Calculations on a free-standing (100) slab of polar orthorhombic (Pca21) HfO$_2$ with 6 cation layers (polar axis c, with 1 HCl taken up on each face per 25 Å² cell) with one-shot HSE06 on r2SCAN+rVV10 orbitals and geometries (remark: not checked against measurements; sensitive to the arrangement of H) yield an ionization energy shift with respect to the bare film (referenced to the bulk band edge, average of both faces) of 0.45 eV.
Calculations on a free-standing (111) slab of polar orthorhombic (Pca21) Hf$_{0.5}$Zr$_{0.5}$O$_2$ with 5 cation layers (polar axis c, Hf and Zr in alternate planes, with 4 H2O taken up on each face per 45 Å² cell) with one-shot HSE06 on r2SCAN+rVV10 orbitals and geometries (remark: not checked against measurements; some molecules are loosely bound and turn easily; sensitive to the arrangement of H) yield an ionization energy shift with respect to the bare film (referenced to the bulk band edge, average of both faces) of -1.43 eV.
Calculations on a free-standing (101) slab of polar orthorhombic (Pca21) ZrO$_2$ with 8 cation layers (polar axis c, with 5 H2O taken up on each face per 37 Å² cell) with one-shot HSE06 on r2SCAN+rVV10 orbitals and geometries (remark: not checked against measurements; it may have no barrier to the lower form; some molecules are loosely bound and turn easily; sensitive to the arrangement of H; only metastable) yield an ionization energy shift with respect to the bare film (referenced to the bulk band edge, average of both faces) of -0.39 eV.